β-Si₃N₄(0001) covered with NH₂ (6.0 nm⁻²) and NH (6.0 nm⁻²), band of the symmetric N-H stretch of NH2 bonded to Si (one mode per cell) at the reacting site after the step N-H* + Hf(NMe2)4 → N-Hf(NMe2)3* + HNMe2, lateral cell size 1.5 nm² by r2SCAN+rVV10 (remark: not checked against measurements; the product may have lower forms) -> infrared intensity per cell for polarization perpendicular to the surface 0.8 km/mol
a-InGaZnO (In:Ga:Zn = 1:1:4), Zn atom (bonded to 4 O; 3.81 Å from the defect) at an O vacancy (charge 0; the missing O was bonded to 4 Zn; nearest metals Zn at 1.6 Å, Zn at 1.7 Å, Zn at 1.8 Å, Zn at 1.8 Å and Ga at 3.5 Å) by r2SCAN (remark: such values missed their lab check; a learned potential made the glass) -> ⁶⁷Zn quadrupolar coupling constant C_Q -29.7 MHz, quadrupolar asymmetry parameter ηQ 0.65
HfO₂ (hafnia) (space group Pca2₁, orthorhombic), Ti dopant on a Hf site paired with the O vacancy, charge -2, spin 1, on the O site with 4 Hf at a mean 2.18 Å, about C1 symmetry, nucleus: Hf with 6 O at 2.03 to 2.23 Å, 3.72 Å from the atom with the most spin by PBEsol on HSE06 geometries (remark: the electron may be partly the host's own) -> local spin population from Voronoi analysis 0.031 electrons
Ge (germanium), vacancy paired with an interstitial Li atom, net magnetization 1 μB (q = -2), 0 μB (q = -3) by DD-r2SCAN (remark: such values missed their lab check) -> vertical photoionisation energy for hole release from charge state -2 0.69 eV
amorphous ternary oxide containing gallium and zinc in a mole ratio of 1 to 2, O atom (bonded to 1 Ga and 2 Zn; to 1 Ga and 3 Zn without the defect; 3.46 Å from the defect) at interstitial H (charge -1; as a hydroxyl; nearest metals Zn at 2.2 Å, Zn at 2.4 Å, Zn at 2.5 Å, Zn at 2.6 Å and Zn at 2.7 Å) by LAK on r2SCAN geometries (remark: such values missed their lab check; a learned potential made the glass; metals trap two of the electrons, and in HSE06 such forms are almost never as stable as charge +1; includes a lasting rearrangement of the glass; the sign means little, as η is near 1) -> ¹⁷O QCC (C_Q) 3.14 MHz
baddeleyite (zirconium dioxide), Te dopant on an O site, charge -1, spin 1/2, on the O site with 3 Zr at a mean 2.09 Å, about C1 symmetry, nucleus: Zr with 7 O at 2.04 to 2.39 Å and 1 Te at 3.41 Å, 4.12 Å from the atom with the most spin by r2SCAN on HSE06 geometries -> local spin population from Voronoi analysis 0.032 electrons
a-InGaZnO (In:Ga:Zn = 3:2:1), O atom (bonded to 3 In and 1 Zn; 3.20 Å from the defect) at an O vacancy holding one H (charge +1; as H on metal; the missing O was bonded to 1 In, 1 Ga and 2 Zn; nearest metals In at 2.0 Å, Zn at 2.1 Å, Zn at 2.3 Å, Ga at 2.5 Å and In at 3.6 Å) by r2SCAN (remark: not checked against measurements; a learned potential made the glass; includes a lasting rearrangement of the glass; without the cell's charged background, about 0.2 eV higher per unit of positive charge; with the core hole its sign may differ) -> initial-state O 1s core-level binding energy shift relative to the O average in the defect-free film 0.08 eV, O 1s binding energy shift in the initial-state approximation, relative to the same atom without the defect 0.06 eV
S_O near the a-HfO₂/monolayer MoS₂ interface, at a depth of 0.9 Å in amorphous HfO₂ from interface 2, 3-fold coordinated by Hf by HSE06+D3(BJ) (remark: one site in one model; a metastable level; includes a wider rearrangement of the stack; not converged with the cell's size; this method missed its lab check; includes rebonding) -> configuration-coordinate difference ΔQ between the +4 and +3 charge states 27.4 amu^½ Å
Ag_6 cluster supported on a MoSe₂ monolayer, putative global minimum, unreacted with the surface by rev-vdW-DF2 (remark: the same calculation in r2SCAN+rVV10 missed its lab check) -> per-atom dissociation energy of the supported cluster into isolated adatoms 1.04 eV, detachment energy of one atom to an isolated adatom 1.82 eV, E_f/atom, referenced to the bulk metal 1.03 eV, average binding energy per atom of the supported cluster, free-atom reference (positive = bound) 1.74 eV, E_4 + E_2 − EN (adsorbed clusters, N the total number of atoms) 1.93 eV, E_3 + E_3 − EN (adsorbed clusters, N the total number of atoms) 2.25 eV
perovskite BaZrO₃ with 1 Zr replaced by Y and 1 O by F in a supercell of 8 formula units, lowest-energy configuration found, relaxed at zero stress, space group Cm, pseudocubic axes a ≤ b ≤ c, single domain, clamped, 0 K by LDA (remark: not checked against measurements; the cell is polar, so this may be a frozen ferroelectric's response) -> a-axis large-signal dielectric constant κ for a ±1 MV/cm field swing 47.3, a-axis polarisation induced by a field of 1 MV/cm in the less polarisable sense 4.05 μC/cm2, energy storage density (ESD) at 1 MV/cm in the stiffer of the ±a directions 2.02 J/cm³, electric-field-induced polarisation at 1 MV/cm along the softer of the ±a directions 4.14 μC/cm2, energy-storage density W at E = 1 MV/cm (E ∥ a, softer sense) 2.07 J/cm³
α-cristobalite SiO2(101) with 4.9 single silanols per nm², band of the bend of OH bonded to Si (mixed with the Si-O stretch of OH bonded to Si; motion of the slab's own bonds; the lower in wavenumber of 2 such; one mode per cell) at the reacting site before the step Zn-O-H* + Hf(NMe2)4 → Zn-O-Hf(NMe2)3* + HNMe2 (earlier: ZnMe2 binds at O-H and loses Me as CH4, then H2O replaces the grafted group's Me with OH, releasing CH4), 1.6 nm² cell by r2SCAN+rVV10 (remark: not checked against measurements) -> infrared intensity per cell for polarization perpendicular to the surface 10 km/mol
gaseous Mg(OiPr)2, name: diisopropoxomagnesium by binary-encounter-Bethe (BEB) theory on G0W0 levels//ωB97X-D3(BJ) (remark: not checked against measurements) -> peak position of the electron-impact ionization cross section 74 eV